Q: What does GGA-PBEsol give for NaAlO2 (sodium aluminate) [I-42d, No. 122]?
A: The static dielectric constant ε0 is 7.

Q: What does SevenNet-l3i5 (machine-learned potential) give for SrHOBr [P6_3mc, No. 186]?
A: The elastic stiffness c44 is 10.71 GPa, the Voigt-Reuss-Hill Poisson ratio ν_VRH is 0.307, the longitudinal wave velocity of the polycrystalline aggregate is 3.780 km/s, the vt (polycrystal) is 1.993 km/s and the θD from elastic constants is 241.1 K.

Q: What does PET-OMAD-S (machine-learned potential) give for MoW3Se12 [R-3]?
A: The vt (polycrystal) is 2.397 km/s and the θD from elastic constants is 284.2 K.

Q: What does r²SCAN give for GaAl2As3 [I-4m2] (+1% uniaxial strain along [001])?
A: The atomic volume is 23 Å3/atom.

Q: What does GGA-PBEsol give for Al3Ga2PAs4 [Imm2] (at 0.5 GPa)?
A: The lowest optical phonon frequency at Γ (imaginary shown as negative) is 65.14 cm-1.

Q: What does rigid-ion Morse (force field) give for ordered Sn0.5Ge0.5O2 [Cmmm, No. 65] ((001) in-plane biaxial strain of +3%)?
A: The atomic volume is 11 Å3/atom.

Q: What does GGA-PBEsol give for TaMoC2 [P-6] (on the lattice of TaNbC2)?
A: The bulk resistivity at room temperature is 88 μΩ·cm.

Q: What does HSE06 give for barium strontium platinum iodide (BaSr3Pt2I2) [Pm, No. 6]?
A: The atomic volume is 34 Å3/atom.

Q: What does GGA-PBEsol give for intermetallic Ca4Pd4ZnAg [C2/m, No. 12]?
A: The bulk modulus B0 is 72 GPa.

Task: estimate the HSE06 result for BaV2O6 (barium metavanadate) [Pbam, No. 55] (at the lattice parameters of BaNb2O6).
Answer: lowest optical phonon frequency at Γ (imaginary shown as negative) -501.8 cm-1

Q: What does HSE06 give for AlSiCN [P3m1] (+1.2% biaxial strain in the (0001) plane)?
A: The calculated band gap Eg is 4.6 eV.

Q: What does r²SCAN give for Y3InN [Pm-3m] (+0.75% biaxial strain in the (001) plane)?
A: The lowest optical phonon frequency at Γ (imaginary shown as negative) is 110.4 cm-1, the ab-plane electron-phonon resistivity at 300 K is 25.60 μΩ·cm, the phonon-limited electrical resistivity ρc at 300 K is 25.93 μΩ·cm, the electron-phonon coupling strength λ is 0.214 and the mean free path of electrons at 300 K is 9.515 nm.

Task: estimate the GGA-PBEsol result for MoP2 (molybdenum diphosphide) [C2/m, No. 12] ((001) in-plane biaxial strain of -3%).
Answer: atomic volume 14 Å3/atom

Q: What does SevenNet-0 (machine-learned potential) give for indium gallium aluminum phosphide (InGa2AlP4) [I-42m, No. 121] (remark: without LO-TO splitting)?
A: The top zone-centre optical mode is 397 cm-1.

Task: estimate the HSE06 result for intermetallic Ni2Au [I4/mmm, No. 139] (remark: doubtful: it relaxed to a cell whose proportions differ from the given one's by over 8%; without LO-TO splitting).
Answer: top zone-centre optical mode 244 cm-1

Q: What does rev-vdW-DF2 give for Al6AsSb5 [Pmm2, No. 25] (remark: doubtful: it includes the strain energy of another functional's geometry)?
A: The E_form is -0.2 eV/atom.

Task: estimate the r²SCAN result for rutile tin dioxide [P4_2/mnm, No. 136] ((110) in-plane biaxial strain of +2.4%).
Answer: strain perpendicular to the (110) plane -0.885 %

Q: What does r2SCAN+SOC give for V2CO [P4/mmm, No. 123] (remark: not the ground state; doubtful)?
A: The density of electronic states g(E) within roughly 0.2 eV on either side of the Fermi level is 0.608 states/eV per atom, the max. atomic spin moment ms is 2.050 μ_B and the largest magnitude of the atomic orbital moment μL is 0.033 μ_B.

Task: estimate the WC result for LaO [Fm-3m].
Answer: atomic volume 17 Å3/atom

Q: What does GGA-PBEsol give for RbNaS [P4/nmm]?
A: The E_form is -1.1 eV/atom.

Task: estimate the MACE-MPA-0 (machine-learned potential) result for Cd2SnSiP4 [I-42m, No. 121] (at the lattice parameters of Cd2SnSiAs4).
Answer: lowest optical phonon frequency at Γ (imaginary shown as negative) 55.37 cm-1

Q: What does r²SCAN give for BaAgI5Br [P1, No. 1]?
A: The atomic volume is 46 Å3/atom.

Q: What does PET-MAD-S 1.6 (machine-learned potential) give for ordered Mg0.5Hg0.5Te [P3m1, No. 156] (remark: without LO-TO splitting)?
A: The top zone-centre optical mode is 275 cm-1.

Q: What does r²SCAN give for Ru [Fm-3m]?
A: The lattice parameter a is 3.790 Å, the D_calc is 12.34 g/cm³, the average nearest-neighbor distance is 2.680 Å and the average distance between Ru and its 12 nearest neighbours is 2.680 Å.
When Ru (P63/mmc) is measured, the density is 12.2 g/cm³ (at STP).